A neutral In-on-Na antisite in NaCd2InS4 (I-42m) (32-atom cell) was studied in HSE06, where its calculated width of the largest electronic gap close to EF equals 1.414 eV and its calculated energy separation between the highest filled and lowest empty states equals 0.476 eV.
Within r²SCAN, BaAgHgGa3 (P63/mmc) is found to have a ΔHf of -0.3 eV per atom.
a WSTe(0 0 1) slab (F-43m, no. 216) (film 5.1 angstroms in thickness) was studied in HSE06 (remark: doubtful), where its calculated Eg equals 0.5 eV.
A (001)-oriented film of intermetallic CoNi2Al2 (around 7 Å in thickness, indices relative to the ordered structure's axes, outermost Ni exchanged for Pt) was studied in GGA-PBEsol, where its vacuum work function equals 5.5 eV.
intermetallic Au2Al (Pnma, no. 62) was studied in MS-B86bl, where its DOS within ~0.4 eV of EF equals 0.221 states/eV per atom.
A two-dimensional (2D) nanosheet of Hf3Ti2S5Se5 (Cm, no. 8) (2 ML) was studied in HSE06+D3(BJ), where its calculated lowest direct bandgap equals 0.818 eV.
Within r²SCAN, the (0001) surface plane of strontium iridium nitride (Sr3IrN3) (P6_3/m, no. 176) (film 10.5 angstroms in thickness) (remark: doubtful: the gap is so narrow that the bands may be crossed or inverted) is found to have a calculated lowest direct bandgap of 0.021 eV.
intermetallic CaPdAuAl2 (Fmm2, no. 42) was studied in r²SCAN, where its volume per atom equals 20 Å^3/atom.
Within HSE06, LiAg3Cu2P2S8 (C2, no. 5) is found to have an average distance from Ag to its 4 nearest neighbors of 2.582 Å and an average distance from Li to its 4 nearest neighbors of 2.426 Å.
Within LDA, a neutral hafnium vacancy defect in a sheet of hafnium zirconium titanium telluride (Hf2ZrTiTe8) (36-site supercell, all Δμ = 0 relative to the elemental phases) (remark: doubtful: it includes the strain energy of another functional's geometry) is found to have a defect formation enthalpy ΔHf of 4.5 eV.
MgAl10O16 (R3m) was studied in r²SCAN, where its lattice parameter a equals 5.657 Å and its lattice parameter c equals 27.09 Å.
Within GGA-PBEsol, a neutral Sn vacancy in Sr3PdSn3Bi2 (P31m) (27-atom cell, from the pure elements) is found to have a defect formation enthalpy ΔHf of 0.8 eV.
Within rev-vdW-DF2, Sb2SSe2 (R-3m) is found to have a single-crystal elastic constant C44 of 24.09 GPa and a νH of 0.240.
Within revTPSS, cobalt nickel palladium silicide (Co2NiPd2Si10) (Immm, no. 71) (remark: doubtful: it includes the strain energy of another functional's geometry) is found to have an E_mix (ref. Co2Ni3Si10 and Co2Pd3Si10, both Immm) of 6.419 meV/atom.
Sc8Sn2Se3S3 (C2/m, no. 12) was studied in GGA-PBEsol, where its volume per atom equals 20 Å^3/atom.
The (100) surface of Ru2Ni3Al5 (Cmmm) (6.1 Å film) was studied in HISS (remark: doubtful: it includes the strain energy of another functional's geometry), where its specific surface energy equals 2.3 J m-2.
Sulfur at the oxygen position (site 1 of 2) in barium rhodium oxide (BaRh4O8) (R-3m, no. 166) (1 out of 16) was studied in MS-PBEl (remark: doubtful: it includes the strain energy of another functional's geometry), where its substitution energy equals 1.0 eV.
an intermetallic TiAuAl(1 1 0) slab (I4mm, no. 107) (film 6.2 angstroms in thickness) was studied in HSE06, where its calculated Eg equals 0.0 eV.
CGe3 (Pmmn, no. 59) was studied in WC (remark: doubtful: it includes the strain energy of another functional's geometry), where its ΔHf equals 0.4 eV per atom.
Within B3LYP, Sr3SeF3 (R-3, no. 148) is found to have a calculated width of the largest electronic gap close to EF of 2.293 eV and a calculated energy separation between the highest filled and lowest empty states of 1.734 eV.
Within PET-MAD-S 1.6 (machine-learned potential), the (100) surface of RhNbO4 (I41md) (10.1 Å film) is found to have a specific surface energy of 1.1 J m-2.
A neutral Sc-on-Zn antisite in ScPtZn (P31m) (27-atom cell) was studied in r²SCAN+D3(BJ), where its DOS within ~0.4 eV of EF equals 0.630 states/eV per atom.
Within r²SCAN+rVV10, intermetallic Ni2AuSn2 (P3m1, no. 156) is found to have a volume per atom of 17 Å^3/atom.
Within HSE06+D3(BJ), MoVS3Se (P1, no. 1) is found to have a DOS within ~0.4 eV of EF of 0.336 states/eV per atom.
indium gallium aluminum antimonide (InGaAl3Sb5) (Cm, no. 8) was studied in r²SCAN, where its average distance from Al to its 4 nearest neighbors equals 2.683 Å.
Within r²SCAN+rVV10, BaMg2Sn2 (P4/nmm) is found to have a ΔHf of -0.6 eV per atom.
Within LDA, a two-dimensional (2D) nanosheet of Ge3Te4 (R-3m, no. 166) (thickness 1 layer) is found to have a vacuum work function of 5.0 eV.
Within OFR2, tantalum vanadium silicide (TaV2Si6) (C222, no. 21) (remark: doubtful: it includes the strain energy of another functional's geometry) is found to have a ΔHf of -0.4 eV per atom.
The (001) surface of BaCaPb (Pnma) (9.6 Å film) was studied in HSE06, where its calculated Eg equals 0.4 eV.
Within r²SCAN, a neutral Pd vacancy (site 5 of 5) in Pd12In3Sn (P4/mmm) (32-atom cell, from the pure elements) is found to have a defect formation enthalpy ΔHf of 1.1 eV.
Zr3Ni2Si4 (C2/m) was studied in HSE06, where its calculated Eg equals 0.0 eV.
The (0 1 0) surface plane of calcium vanadium oxide (Ca2VO4) (Pbam, no. 55) (film 13.7 angstroms in thickness) was studied in GGA-PBEsol, where its net magnetization equals 0.1 Bohr magnetons per atom.